DFT results

triclinic KRb2SnPbCl8 (P-1, No. 2) | DFT-PBEsol | E_mix (ref. KRb2Pb2Cl8 and KRb2Sn2Cl8, both P-1): -31.69 meV atom⁻¹